Simulation summary

Ca2O5I (space group C2)
functional: DFT-PBEsol
remark: without LO-TO splitting
highest zone-center phonon frequency: 653 cm-1

BiAg2SbSe4 (space group P2/m)
functional: DFT-r2SCAN
remark: without LO-TO splitting
highest zone-center phonon frequency: 159 cm-1

YCaC4 (space group Cmmm)
functional: DFT-r2SCAN
remark: without LO-TO splitting
highest zone-center phonon frequency: 1815 cm-1

PbBe2S3 (space group P-3m1)
functional: DFT-PBEsol
remark: without LO-TO splitting
highest zone-center phonon frequency: 463 cm-1